First-principles data

Crystal	Space group	Case	Functional	Remark	net spin within the atom's Voronoi cell [electrons]
monoclinic HfO2	P21/c	Nb on Hf's site next to interstitial N, charge -1, spin 1/2, about C1 symmetry, nucleus: Hf with 7 O at 2.03 to 2.27 Å, 3.95 Å from the atom with the most spin	DD-PBE0 on HSE06 geometries	this charge is never the stable one	0.004